First-principles data

According to optB88-vdW//r2SCAN+rVV10, the reaction O-[C3H9Si]* + Ru(EtCp)2 → O-Ru(EtCp)* + [C3H9Si]EtCp (Ru(EtCp)2 = bis(ethylcyclopentadienyl)ruthenium) at a full inhibitor layer of (dimethylamino)trimethylsilane (bound by SiMe3(NMe2) + H* → SiC3H9* + C2H7N; 3.4 per nm²) on silicon (100)-(2×1) surface in which every dimer carries one OH group and one hydrogen atom (OH always on the same side of the row) (slab cell with a surface area of 1.18 nm²) (remark: not checked against measurements; crowded by its periodic images; from a constrained structure, not a true saddle) has an activation barrier from the adsorbed state of 6.69 eV.
At the optB88-vdW//r2SCAN+rVV10 level, the reaction F* + RuO4 → RuO4F* (bound by one of its O in the place of that F) on a-SiO₂ with 4.1 F/nm² (slab cell with a surface area of 1.45 nm²) (remark: r2SCAN+rVV10 missed its lab check on barriers; one patch of a glass that a learned potential made; the saddle may be that of another motion; the slab has a lower form) shows an activation barrier from the adsorbed state of 1.56 eV and a ΔE‡ relative to the separated reactants of 0.96 eV.
According to rev-vdW-DF2//r2SCAN+rVV10, the reaction ethanedithiol → C2H5S2* + H* (by S-H scission; ethanedithiol = 1,2-ethanedithiol) on amorphous HfO₂ with 6.7×10¹⁴ OH/cm² (slab cell with a surface area of 1.19 nm²) (remark: r2SCAN+rVV10 missed its lab check on barriers; one patch of a glass that a learned potential made) has an activation barrier from the adsorbed state of 0.32 eV and a ΔE‡ relative to the separated reactants of -0.76 eV.
According to ωB97M-V//r2SCAN+rVV10, the etch step (*Ge)(*GeCl)(*Si)SiCl + HCl(g) → (*GeCl)(*Si)SiCl2 + *GeH (HCl breaking the Si-Ge back bond) on Si₀.₅Ge₀.₅(100)-(2×1) with one Cl per dimer atom (A = 1.22 nm² per surface cell) (remark: r2SCAN+rVV10 missed its lab check on barriers; one random arrangement of the alloy) has an activation energy from the adsorbed state of 1.80 eV, a saddle-point energy relative to the separated reactants of 1.64 eV, a transition-state energy relative to the final state, ETS − EFS of 1.50 eV and an overall barrier (largest rise from any state to a later one) of 1.80 eV.
At the RPBE//r2SCAN+rVV10 level, the etch step (*N)2(*NH)SiF + HF(g) + HF(g) → (*N)(*NH)SiF2 + *NH + HF(g) (HF breaking the Si-N back bond (to *N), with a second HF as the proton's relay) on β-Si₃N₄(0001) with a mixed termination of 6.0 OH nm⁻² and 6.0 NH nm⁻² (1.50 nm² slab model) (remark: r2SCAN+rVV10 missed its lab check on barriers; the surface is metastable, as it has a lower form) shows an activation energy from the adsorbed state of 1.05 eV, a saddle-point energy relative to the separated-reactant asymptote of 0.86 eV and a reverse activation energy relative to the adsorbed products of 0.18 eV.
According to ωB97M-V//r2SCAN+rVV10, the reaction SiH3(nBu) → SiH2(nBu)* + H* (SiH3(nBu) = butylsilane) on amorphous Al2O3 with 7.2 OH per nm² (1.11 nm² cell) (remark: r2SCAN+rVV10 missed its lab check on barriers; includes a surface proton's move; one patch of a glass that a learned potential made; the slab has a lower form) has an activation barrier from the adsorbed state of 0.96 eV.